bare θ-TaN(0001), ending in Ta, surface Ta atom (bonded to H and 3 N, and to S of the adsorbate; level with the adsorbate-free surface's top heavy atom) beside reacted EtSH (split into C2H5 (on Ta), S (on Ta) and H (on Ta)), surface concentration Γ = 1.12 nm⁻² / PBEsol ΔSCF on r2SCAN+rVV10 geometries (remark: its lab check passed, but had no case like this; the surface is metastable, as it has a lower form; other products may be lower) / core-level Ta 4f7/2 binding-energy shift (relative to the substrate's own line): -0.51 eV